{"formula": "Sr2TiRuO6", "sg": "Fm-3m", "xc": "AM05", "magnetization M [μB/atom]": 0.17}
{"formula": "tetragonal MnAl", "sg": "I41/amd, No. 141", "xc": "AM05", "magnetization M [μB/atom]": 1.30}
{"formula": "monoclinic Ca2Mn3O8", "sg": "C2/m, No. 12", "xc": "GGA-PBEsol", "remark": "not the ground state", "magnetization M [μB/atom]": 0.69}
{"formula": "trigonal RuAgCu2", "sg": "P3m1, No. 156", "case": "(11-20) surface, 8.0 Å film", "xc": "BEEF-vdW", "magnetization M [μB/atom]": 0.09}
{"formula": "GdLa2O3", "case": "slab model of the (10-10) surface, about 9 Å thick (on the ordered crystal's own axes)", "xc": "HSEsol", "magnetization M [μB/atom]": 1.23}
{"formula": "rhombohedral Co3Ni", "sg": "R-3m, No. 166", "case": "(11-20) surface, 6.1 Å film", "xc": "HSE", "magnetization M [μB/atom]": 1.66}
{"formula": "rhombohedral Co3Cu", "sg": "R-3m, No. 166", "case": "(11-20) surface, 6.1 Å film", "xc": "r2SCAN+rVV10", "magnetization M [μB/atom]": 1.41}
{"formula": "Cr4GeC2As", "sg": "P-6m2", "case": "(11-20) surface, 7.3 Å film", "xc": "HSE", "magnetization M [μB/atom]": 1.20}
{"formula": "tetragonal HfZrCoSi2", "sg": "I-4m2, No. 119", "xc": "N12", "magnetization M [μB/atom]": 0.18}
{"formula": "cubic ordered Mn3Ge0.5Si0.5", "sg": "Pm-3, No. 200", "xc": "HSE", "remark": "doubtful: the result may owe much to the strain of another method's geometry", "magnetization M [μB/atom]": 2.66}
{"formula": "Fe5Pt4Pd", "sg": "P2/m", "xc": "HSE12s", "magnetization M [μB/atom]": 1.85}
{"formula": "cubic HfNbMn2", "sg": "Fm-3m, No. 225", "case": "(110) surface, 6.5 Å film", "xc": "HISS", "magnetization M [μB/atom]": 1.04}
{"formula": "Co3Pt4Ni2", "case": "(100) film, about 8 Å thick (on the ordered crystal's own axes), with Pd for the outermost Pt", "xc": "r²SCAN", "magnetization M [μB/atom]": 1.04}
{"formula": "tetragonal MnFe2F8", "sg": "I-42m, No. 121", "xc": "HSE", "remark": "not the ground state", "magnetization M [μB/atom]": 1.36}
{"formula": "hexagonal FrMnBr3", "sg": "P63/mmc, No. 194", "case": "(10-10) surface, 19.8 Å film", "xc": "GGA-PBEsol", "remark": "not the ground state", "magnetization M [μB/atom]": 1.00}
{"formula": "cubic Mn3Ir", "sg": "Pm-3m, No. 221", "case": "(111) surface, 8.2 Å film", "xc": "HSE", "remark": "doubtful: the run may have ended in a false, metastable or unconverged electronic or spin state", "magnetization M [μB/atom]": 1.52}